At the PBE0-D3(BJ)//ωB97X-D3(BJ) level, gaseous SiCl2(NH2)2 (name: diaminodichlorosilane) (remark: not checked against measurements) shows a vertical ionization energy of 9.95 eV and an adiabatic ionization energy of 9.19 eV.

At the PBE0-D3(BJ)//ωB97X-D3(BJ) level, gaseous MoFCl5 (name: pentachlorofluoromolybdenum) (remark: not checked against measurements) shows a vertical ionization energy of 10.88 eV, an adiabatic ionization energy of 10.04 eV, a vertical electron affinity of 4.49 eV, an adiabatic electron affinity of 4.74 eV and an anion vertical detachment energy of 4.85 eV.

At the CCSD(T)//ωB97X-D3(BJ) level, gaseous Ga(GeH3)Cl2 (name: dichloro(germyl)gallium) (remark: not checked against measurements) shows a vertical ionization energy of 10.53 eV, an adiabatic ionization energy of 9.68 eV, a vertical electron affinity of 0.38 eV, an adiabatic electron affinity of 1.50 eV and an anion vertical detachment energy of 2.60 eV.

At the ωB97M-V//ωB97X-D3(BJ) level, gaseous GeF4(NHMe2) (name: (dimethylamine)tetrafluorogermanium) (remark: not checked against measurements) shows a vertical ionization energy of 11.88 eV, an adiabatic ionization energy (the cation is in loosely held pieces) of 8.92 eV, an adiabatic electron affinity (the anion is in loosely held pieces) of 0.86 eV and an anion vertical detachment energy (the anion is in loosely held pieces) of 4.06 eV.

At the r2SCAN-D4//ωB97X-D3(BJ) level, gaseous SiH(OH)3 (name: trihydroxysilane) (remark: not checked against measurements) shows a vertical ionization energy of 11.07 eV and an adiabatic ionization energy of 10.33 eV.

According to B2GP-PLYP-D3(BJ)//ωB97X-D3(BJ), gaseous SnMe3(OPh) (name: trimethyl(phenoxo)tin) (remark: not checked against measurements) has a vertical ionization energy of 7.80 eV, an adiabatic ionization energy of 7.41 eV, an adiabatic electron affinity of 0.10 eV and an anion vertical detachment energy of 1.93 eV.

At the PBE0-D3(BJ)//ωB97X-D3(BJ) level, gaseous GaH2(OEt) (name: ethoxodihydridogallium) (remark: not checked against measurements) shows a vertical ionization energy of 9.88 eV, an adiabatic ionization energy of 9.02 eV, an adiabatic electron affinity of 0.32 eV and an anion vertical detachment energy of 1.16 eV.

According to r2SCAN-D4//ωB97X-D3(BJ), gaseous IrCl(PF3)2 (name: chlorobis(trifluorophosphine)iridium) (remark: not checked against measurements) has a vertical ionization energy of 9.19 eV, an adiabatic ionization energy of 8.85 eV, a vertical electron affinity of 1.57 eV, an adiabatic electron affinity of 2.31 eV and an anion vertical detachment energy of 2.93 eV.

At the ωB97M-V//ωB97X-D3(BJ) level, gaseous OPh (name: phenoxyl radical) (remark: not checked against measurements) shows a vertical ionization energy of 8.69 eV, a vertical electron affinity of 2.09 eV and an anion vertical detachment energy of 2.24 eV.

According to r2SCAN-D4//ωB97X-D3(BJ), gaseous SnCl2Br2 (name: dibromodichlorotin) (remark: not checked against measurements) has a vertical ionization energy of 10.54 eV, an adiabatic ionization energy of 10.32 eV, a vertical electron affinity of 1.55 eV, an adiabatic electron affinity of 2.72 eV and an anion vertical detachment energy of 3.59 eV.

At the CCSD(T)//ωB97X-D3(BJ) level, gaseous SiH3Br (name: bromosilane) shows a vertical ionization energy of 10.90 eV and an adiabatic ionization energy of 10.58 eV.

At the ωB97M-V//ωB97X-D3(BJ) level, gaseous ZrF(OH)3 (name: fluorotrihydroxozirconium) (remark: not checked against measurements) shows a vertical ionization energy of 11.51 eV and an adiabatic ionization energy of 10.79 eV.

According to CCSD(T)//ωB97X-D3(BJ), gaseous CoF3 (name: cobalt trifluoride) (remark: not checked against measurements; a large triples correction) has a vertical ionization energy of 13.50 eV.

At the PBE0-D3(BJ)//ωB97X-D3(BJ) level, gaseous WO2H (name: hydridodioxotungsten) (remark: not checked against measurements) shows a vertical ionization energy of 9.56 eV, an adiabatic ionization energy of 9.02 eV and a vertical electron affinity of 1.81 eV.

According to ωB97M-V//ωB97X-D3(BJ), gaseous TaHF2 (name: difluorohydridotantalum) (remark: not checked against measurements; a ground state's spin is unsure) has a vertical ionization energy of 8.44 eV, an adiabatic ionization energy of 8.12 eV, a vertical electron affinity of 0.81 eV and an adiabatic electron affinity of 0.84 eV.

At the r2SCAN-D4//ωB97X-D3(BJ) level, gaseous WBr5 (name: tungsten pentabromide) (remark: not checked against measurements) shows a vertical ionization energy of 8.02 eV, an adiabatic ionization energy of 8.01 eV, a vertical electron affinity of 2.97 eV, an adiabatic electron affinity of 3.24 eV and an anion vertical detachment energy of 3.28 eV.

At the PBE0-D3(BJ)//ωB97X-D3(BJ) level, gaseous MoCl3(OtBu) (name: (tert-butoxo)trichloromolybdenum) (remark: not checked against measurements) shows a vertical ionization energy of 8.13 eV, an adiabatic ionization energy of 7.73 eV, a vertical electron affinity of 1.29 eV, an adiabatic electron affinity of 2.16 eV and an anion vertical detachment energy of 3.02 eV.

According to B2GP-PLYP-D3(BJ)//ωB97X-D3(BJ), gaseous TeMe2 (name: dimethyltellurium) (remark: not checked against measurements) has a vertical ionization energy of 7.77 eV and an adiabatic ionization energy of 7.74 eV.

According to CCSD(T)//ωB97X-D3(BJ), gaseous SiMe(NMe2)2 (name: bis(dimethylamido)(methyl)silicon) (remark: not checked against measurements) has a vertical ionization energy of 6.33 eV, an adiabatic ionization energy of 5.09 eV, a vertical electron affinity of 0.23 eV, an adiabatic electron affinity of 0.99 eV and an anion vertical detachment energy of 1.59 eV.

According to B2GP-PLYP-D3(BJ)//ωB97X-D3(BJ), gaseous RhOF (name: fluorooxorhodium) (remark: not checked against measurements; spin-contaminated) has a vertical ionization energy of 11.26 eV and an adiabatic ionization energy of 10.36 eV.

At the PBE0-D3(BJ)//ωB97X-D3(BJ) level, gaseous POF (name: fluorooxophosphorus) (remark: not checked against measurements) shows a vertical ionization energy of 11.99 eV, an adiabatic ionization energy of 11.78 eV, a vertical electron affinity of 0.63 eV, an adiabatic electron affinity of 0.88 eV and an anion vertical detachment energy of 1.13 eV.

At the B2GP-PLYP-D3(BJ)//ωB97X-D3(BJ) level, gaseous CClBr2I (name: dibromochloroiodomethane) shows a vertical ionization energy of 9.61 eV.

According to PBE0-D3(BJ)//ωB97X-D3(BJ), gaseous RuH2(PF3)2 (name: dihydridobis(trifluorophosphine)ruthenium) (remark: not checked against measurements) has a vertical ionization energy of 8.95 eV, an adiabatic ionization energy (the cation is rearranged) of 8.17 eV, a vertical electron affinity of 1.04 eV, an adiabatic electron affinity of 2.02 eV and an anion vertical detachment energy of 4.12 eV.

According to CCSD(T)//ωB97X-D3(BJ), gaseous CoBr(CO) (name: bromo(carbonyl)cobalt) (remark: not checked against measurements) has a vertical ionization energy of 9.12 eV, an adiabatic ionization energy of 8.79 eV, a vertical electron affinity of 1.70 eV, an adiabatic electron affinity of 2.04 eV and an anion vertical detachment energy of 2.17 eV.